According to MEAM (force field), L12 Fe3Pt (space group Pm-3m) (+2.4% biaxial strain in the (110) plane, other dimensions held) (remark: without LO-TO splitting) has a top zone-centre optical mode of 206 cm⁻¹.
At the GGA-PBEsol level, TaSi2C3 (space group P3m1) (-1% strain applied along the [0001] axis) (remark: without LO-TO splitting) shows a top zone-centre optical mode of 799 cm⁻¹.
According to r²SCAN, OsRbCsO2F4 (space group Cm) has an average ε∞ of 2.571 and an isotropically averaged refractive index n(λ → ∞) of 1.603.
At the r²SCAN level, AlInBSb3 (space group Cm) (remark: doubtful: the result may have an error that comes from the set-up or the analysis) shows a mean first-shell distance at the Sb site of 2.494 Å.
At the HSE06+D3 level, Al2SeSCl2 (space group P-1) shows a computed band-gap energy of 4.75 eV.
At the r²SCAN level, strontium magnesium oxide (SrMg4O5) (space group C2/m) shows a mh* (harmonic average over directions) of 1.000 m0 and a max. Γ phonon freq. (computed cell) of 622.0 cm⁻¹.
At the r²SCAN level, Ga2CaSb2O7 (space group R32) shows an ε(0) of 14.8.
At the GGA-PBEsol level, GaSiO3 (space group P-31m) (+1.5% shear strain between [0001] and [11-20]) (remark: without LO-TO splitting) shows a top zone-centre optical mode of 799 cm⁻¹.